Simulation summary

## Nd3S2I5 [Pnma]
r²SCAN+rVV10 results
energy of formation: -1.9 eV per atom

## Ba3V2O8 (barium orthovanadate) [R-3m], (11-20) surface
r²SCAN+rVV10 results
surface energy: 0.8 J/m²

## WC-type NbN [P-6m2]
r2SCAN results
energy of formation: -1.3 eV per atom
experiment: NbN (phase not stated): formation enthalpy = -56.2 kcal/mol, or -1.22 eV/atom (298 K)

## Zr5Te [C2/m]
r2SCAN results
shear modulus: 29 GPa
Young's modulus: 79 GPa

## Th2Co2Tl [Cmmm]
r²SCAN+rVV10 results
volume: 21 Å³ per atom

## Hf4C3O [Cmmm]
r²SCAN+rVV10 results
net moment: 0.0 μB per atom

## K4CaI6 [R-3c]
HSE06 results
calculated least direct gap: 4.89 eV

## GaOF [P41212]
HSE06 results
static permittivity: 7

## FeHf14ZrO32 [P1]
HSE06 results
calculated band gap: 1.6 eV

## Ba3Nb4O13 [C2/c]
r2SCAN results
net moment: 0.0 μB per atom

## Ti7RuV16O32 [I-42m]
r²SCAN+U results
remark: the magnetic order is undecided
net moment: 0.0 μB per atom

## Ca2PtN2 [I4/mmm], neutral nitrogen vacancy (V_N), nitrogen chemical potential at its upper limit
r2SCAN results
defect formation energy: 1.5 eV

## ZrCoCu [Imma]
r2SCAN results
bulk modulus: 147 GPa

## Ge4(CO3)Cl6·H2O [P21/m]
r²SCAN+rVV10 results
volume: 18 Å³ per atom

## Mg2CdS3 [Cmc21], (310) surface
r2SCAN results
surface energy: 0.6 J/m²

## Cu24PdTi4Mo3Se32 [I-42m]
HSE06 results
calculated band gap: 0.0 eV

## MgCu4In [F-43m], (311) surface
r2SCAN results
surface energy: 1.4 J/m²

## SrMg16Al12 [I-43m]
r2SCAN results
energy of formation: 0.0 eV per atom

## CaIr2O6 [P-31m], (10-12) surface
r2SCAN results
remark: perhaps lowered by a distortion
surface energy: 0.9 J/m²

## Sc4SiS2 [Cmcm]
r2SCAN results
energy of formation: -1.5 eV per atom

## Ti5VC3 [C2/m]
r2SCAN results
shear modulus: 50 GPa
Young's modulus: 135 GPa

## SrTa2O6 (strontium metatantalate) [Pnma]
r2SCAN results
remark: no self-trapped carrier was found
electron self-trapping energy: 0.00 eV
self-trapping energy of an electron on a metal or metalloid: 0.00 eV

## Ca4Bi2O [I4/mmm], Na on Ca's site
a hydrogen-like model (on r²SCAN+rVV10's band mass) results
remark: a hydrogen-like estimate
defect's acceptor level, above the valence-band top: 0.01 eV
defect's deepest level, from the nearer band edge: 0.01 eV

## CdInPSe [R3m], vanadium replacing indium
r²SCAN+rVV10, against HSE06's band edges results
defect's donor level, below the conduction-band bottom: 1.10 eV
defect's deepest level, from the nearer band edge: 0.26 eV